First-principles data

Ni2YSrAs2 (P-3m1, no. 164)
functional: r²SCAN
interband ε_2 averaged over 800–2500 nm: 20

SnAu4Ag4 (I4/mmm, no. 139)
functional: r²SCAN
interband ε_2 averaged over 800–2500 nm: 44

Cu2SrBaAs4 (Amm2, no. 38)
functional: r²SCAN
interband ε_2 averaged over 800–2500 nm: 10

ZnPd5Nb (P4/mmm, no. 123)
functional: r²SCAN
interband ε_2 averaged over 800–2500 nm: 16

Ga3La3Si2 (Cmcm, no. 63)
functional: r²SCAN
interband ε_2 averaged over 800–2500 nm: 31

ZrHfB4 (Pmmm, no. 47)
functional: r²SCAN
interband ε_2 averaged over 800–2500 nm: 25

Rh4Mg3Sb (R-3m, no. 166)
functional: r²SCAN
interband ε_2 averaged over 800–2500 nm: 29

Na4Ag (I41/a)
functional: r²SCAN
interband ε_2 averaged over 800–2500 nm: 28